Calculated properties

With PBEsol+D3(BJ), we obtain for Zn substituting for Cd in a sheet of CdBr2 (cadmium bromide) (1 out of 12) an electron affinity of 3.32 eV.
With SevenNet-0 (machine-learned potential), we obtain for Rb3RhCl6 (rubidium rhodium chloride) in P-3m1 a formation energy of -1.54 eV/atom.
Calculations on the (010) facet of Mn-Co-Ga compound Mn6Co5Ga in Cmmm (6.0 Å thin film) with PBEsol yield a theoretical band gap of 0.00 eV.
With WC, we obtain for La substituting for Sr (10-fold site) in Sr3AlO4F in I4/mcm (1 out of 12) (remark: doubtful: it includes the strain energy of another functional's geometry) a substitution energy of 1.76 eV.
Calculations on P substituting for S in Ac2SH4 in R-3m (1 out of 7) with HSE06 yield a theoretical widest gap near the Fermi level of 2.411 eV, a theoretical gap between filled and empty levels of 1.035 eV, a net spin moment of the cell of 1 μB and a largest spin moment on one atom of 0.588 μB.
Calculations on SrIrSi2Ge in Fmm2 with LDA (remark: doubtful: it includes the strain energy of another functional's geometry) yield an energy of mixing from SrIrGe3 and SrIrSi3 in the I4mm structure of -13.62 meV/atom.
Calculations on the (100) facet of ordered PbS0.75Se0.25 in Pmmn (10.5 Å thin film) with MGGAC yield an electron affinity of 4.23 eV.
Calculations on the Cu-Sn-Bi compound Cu4Sn3Bi in Pmm2 with PBEsol yield a formation energy of -0.02 eV/atom.
Calculations on AuAlS2 in Ibam with DD-RSH-CAM yield a theoretical band gap of 2.80 eV.
Calculations on the (10-10) facet of TiPdGe (titanium palladium germanide) in P63mc (10.9 Å thin film) with v2-sregTM yield a density of states within about 0.2 eV of the Fermi level of 0.760 states/eV per atom.
With PET-OMat-S (machine-learned potential), we obtain for InGa3As3P in Cm a volume of 24.5 Å³/atom.
With r2SCAN, we obtain for Sb substituting for Si in Pt3Si in C2/m (1 in 8) a density of states within about 0.4 eV of the Fermi level of 0.309 states/eV per atom.